First-principles data

* amorphous In-Ga-Zn-O (In:Ga:Zn = 4:2:3), Zn atom (bonded to 3 O; to 5 O without the defect; 1.95 Å from the defect) at an O vacancy holding one H (charge -1; as H on metal; the missing O was bonded to 1 In, 1 Ga and 2 Zn; nearest metals Ga at 1.7 Å, Zn at 1.9 Å, Zn at 1.9 Å, In at 2.6 Å and Ga at 3.2 Å): r2SCAN (remark: such values missed their lab check; a learned potential made the glass; metals trap two of the electrons, and in HSE06 such forms are almost never as stable as charge +1) ⁶⁷Zn C_Q 16.3 MHz, η (EFG) 0.27
* amorphous In-Ga-Zn-O (In:Ga:Zn = 5:1:6), Zn atom (bonded to 3 O and 1 H; to 4 O without the defect; 1.75 Å from the defect) at an O vacancy holding one H (charge +1; as H on metal; the missing O was bonded to 4 Zn; nearest metals Zn at 1.9 Å, Zn at 1.9 Å, Zn at 1.9 Å, Zn at 2.2 Å and Ga at 3.4 Å): r2SCAN (remark: such values missed their lab check; a learned potential made the glass) ⁶⁷Zn C_Q -21.2 MHz, η (EFG) 0.41
* amorphous In-Ga-Zn-O (In:Ga:Zn = 1:4:1), Zn atom (bonded to 5 O at 1.99 to 2.17 Å), pristine, quenched model 7: r²SCAN with semicore states (remark: such values missed their lab check; a learned potential made the glass; the sign means little, as η is near 1) ⁶⁷Zn C_Q 9.0 MHz
* amorphous In-Ga-Zn-O (In:Ga:Zn = 1:2:1), Zn atom (bonded to 3 O; to 4 O without the defect; 1.91 Å from the defect) at an O vacancy (charge 0; the missing O was bonded to 1 In, 1 Ga and 1 Zn; nearest metals Ga at 1.7 Å, In at 1.8 Å, Zn at 1.9 Å, Ga at 3.7 Å and In at 4.0 Å): HSE06 on r²SCAN geometries (remark: such values missed their lab check; a learned potential made the glass) ⁶⁷Zn C_Q -38.0 MHz